- zinc blende AlAs, (110) surface plane, 10.0 Å film: HSE06@PBE calculated energy gap 1.4 eV [experiment: bulk AlAs (F-43m): band gap = 2.16 eV (298 K)]